Simulation summary

1. amorphous InGaZnO4, O atom (bonded to 2 In, 1 Ga and 1 Zn; 2.65 Å from the defect) at interstitial H (charge +1; as a hydroxyl; nearest metals Zn at 2.5 Å, Zn at 2.5 Å, In at 2.6 Å, In at 2.8 Å and In at 3.1 Å): DFT (r2SCAN) (remark: not checked against measurements; a learned potential made the glass; includes a lasting rearrangement of the glass; without the cell's charged background, about 0.2 eV higher per unit of positive charge; with the core hole its sign may differ) initial-state O 1s binding-energy shift (relative to its element's mean in the defect-free film) 0.24 eV, initial-state O 1s binding-energy shift (relative to the same atom without the defect) 0.05 eV